HISS predicts that Rb5NaO2Te [P4/mmm] has a bulk modulus of 20 GPa. DFT-HSE06 gives Zn2Si [Fm-3m] a bulk modulus of 76 GPa. EAM (force field) gives CoCuNi2 [P2/m] a bulk modulus of 168 GPa. DFT-PBEsol gives Cd6S2TeSe3 [Cm] a bulk modulus of 52 GPa.